| formula | symmetry | method | remark | energy of formation [eV per atom] | experimental value |
|---|---|---|---|---|---|
| Mg4SSe3 | Cc | DFT (r2SCAN) | doubtful: it includes the strain energy of another functional's geometry | -1.52 | - |
| SnGeS2 | P4/mmm | MACE-MPA-0 (machine-learned potential) | - | -0.27 | - |
| Mo2Hf3N5 | Immm | DFT-PBE | - | -1.13 | - |
| CoPtSi4 | P4/mmm | MACE-MPA-0 (machine-learned potential) | - | -0.44 | - |
| Sr2SbNbO6 | Pmm2 | DFT-PBEsol | - | -2.46 | - |
| ReNbS2Se2 | P-6m2 | r²SCAN+D3(BJ) | - | -0.76 | - |
| Hf4Al3 | P6/mmm | PET-OMat-S (machine-learned potential) | - | -0.36 | - |
| β-MoSi2 | P6222 | PW91 | doubtful: it includes the strain energy of another functional's geometry | -0.41 | MoSi2 (tetragonal, I4/mmm): formation enthalpy = -131.5 kJ/mol |